Simulation summary

formula & symmetry & system & functional & remark & result & experiment \\
\hline
Cd3MgZn2O6 & No. 157 & (10-10) surface plane, 15.2 Å film & DFT (PBEsol) & - & ionization energy 5.82 eV & - \\
ordered Ge0.3Si0.7 & No. 5 & neutral antisite Ge on the Si sublattice (site 3 of 4), 30-atom cell & DFT (r2SCAN) & - & calculated widest gap near the Fermi level 0.767 eV; calculated gap between filled and empty levels 0.767 eV & Ge0.3Si0.7 (alloy, amorphous): optical gap 1.5 eV (film, hydrogenated (a-SiGe:H), Tauc plot) \\
InGa2P3 & No. 36 & (110) surface plane, 7.7 Å film & DFT (LDA) & - & electron affinity 3.94 eV & - \\
NbAsP & No. 12 & (100) surface plane, 16.1 Å film & DFT (PBE) & - & mean distance to the nearest neighbour 2.570 Å; distance between the film's outermost nuclei 14.16 Å; shortest distance between two atoms 2.453 Å & - \\
C14 HfAl2 & No. 194 & neutral antisite Hf on the Al sublattice (site 1 of 2), 36-atom cell, Al-rich & AM05 & doubtful: it includes the strain energy of another functional's geometry & formation energy 3.07 eV & - \\
FeNi3B2 & No. 42 & (110) surface plane, 7.3 Å film & DFT (PBE) & - & magnetic moment 0.46 μB per atom & - \\
Ag & Fm-3m & (001) surface, 10.3 Å film & SCC-DFTB (tight binding) & - & density of states within about 0.2 eV of the Fermi level 0.317 states/eV per atom & - \\
Ba3SrF4Cl4 & I4mm & - & DFT (PBE) & - & electron effective mass 0.59 electron masses & - \\
ScInS3 & No. 8 & - & DFT (PBE) & - & volume 22.4 Å³ per atom & - \\
TaNb3P4 & C2 & - & DFT (r2SCAN) & - & volume 15.9 Å³ per atom & - \\
CdZnS2 & R3m & - & DFT (PBE) & - & volume 22.9 Å³ per atom & - \\
PbSb2Te4 & R-3m & sheet, 2 layers & hybrid DFT (HSE06) & - & calculated smallest direct gap 0.755 eV & - \\